a-SiO₂ with 4.1 surface OH sites per nm², etch step (*O)SiCl3 + HF(g) → *OH + SiCl3F(g) (HF breaking the last Si-O back bond; once the site has reacted with 2 HCl), Si site, starting coordination 1 O (1.61 Å) + 3 Cl (2.01, 2.03, 2.04 Å), rupture of the 1.61 Å bond, lateral cell area 1.45 nm² / HSE06-D3(BJ)//r2SCAN+rVV10 with a CCSD(T) cluster correction (remark: not checked against measurements; a better way to the gas may need less; one patch of a glass that a learned potential made; one site of one small amorphous model; the surface is metastable, as it has a lower form) / desorption energy of the gas-phase product 0.33 eV
aminated monoclinic HfO2(001), with 3.8 bridging NH2 and 3.8 bridging OH per nm², etch step *Hf + *NH2 + HBr(g) → *Hf-Br + NH3(g) (HBr turning NH2 into NH3), 1.06 nm² cell / ωB97M-V//r2SCAN+rVV10 (remark: not checked against measurements; a better way to the gas may need less; the surface is metastable, as it has a lower form) / desorption energy (E_des) of the gas-phase product 1.27 eV
Si(100)-(2×1) surface with every surface dimer terminated by one Cl per atom, etch step (*Si)SiCl3 + Cl(g) → *Si• + SiCl4(g) (Cl• breaking the last Si-Si back bond; once the site has reacted with 2 Cl2; Ge in place of one of the site's Si neighbours), surface area of 1.18 nm² per cell / RPBE//r2SCAN+rVV10 (remark: not checked against measurements; includes the strain of a crowded layer) / desorption energy (E_des) of the gas-phase product -0.19 eV
β-Si₃N₄(0001) with OH and NH coverages of 6.0 and 6.0 nm⁻², etch step (*N)2(*NH)SiF + HF(g) + NH3(g) → (*N)(*NH)SiF2 + *NH + NH3(g) (HF breaking the Si-N back bond (to *N), with NH3 as the proton's relay), simulation cell of 1.50 nm² / HSE06-D3(BJ)//r2SCAN+rVV10 with a CCSD(T) cluster correction (remark: not checked against measurements; a better way to the gas may need less; the surface is metastable, as it has a lower form) / desorption energy of the gas-phase product 0.37 eV
stepped Si(001)-2x1:H surface, SB steps, no rebonding at the edge, reaction H* + H* → H2(g) (recombinative desorption) at two neighbouring atoms of a step's edge (Si-H and Ge-H), A = 4.73 nm² per surface cell / RPBE//r2SCAN+rVV10 (remark: not checked against measurements; a state with two lone dangling bonds may have a lower, spin-polarized form; includes a rearrangement after desorption; its electronic state is in doubt) / E_des of the gaseous product -0.17 eV